First-principles data

We ran r²SCAN on Hf2Zr3Rh3(010) (Immm) (11.7 Å thick film) and found that its surface energy is 1.46 J/m2. We ran rVV10 on Y at the Sn position (Y_Sn) in L12 Pt3Sn (site fraction 1/8) and found that its density of states within about 0.4 eV of the Fermi level is 0.385 states/eV per atom. When BaFeCoP2 (I-4m2) is calculated with GGA-PBEsol, the bulk modulus is 102 GPa. We ran optB86b-vdW on Y3NiZn2Al3(10-10) (P-62m) (12.0 Å thick film) (remark: doubtful: the k-mesh, or the interpolation on it, may be too coarse) and found that its density of states within about 0.2 eV of the Fermi level is 0.762 states/eV per atom. When the (10-11) surface of Pd6Ga8Al (R-3) (11.7 Å film) is calculated with r²SCAN, the density of states within about 0.2 eV of the Fermi level is 0.315 states/eV per atom. We ran rVV10 on Sn at the Bi position (Sn_Bi) in Pt2BiSe3 (R-3m) (site fraction 1/4) and found that its substitution energy is -0.31 eV. We ran GGA-PBEsol on Pt6Ga8Si (R-3) and found that its lowest optical phonon at the zone centre (negative if imaginary) is 70.46 cm⁻¹. When ordered Ba0.5Sr0.5Te (R-3m) is calculated with B3LYP, the calculated band gap is 2.86 eV.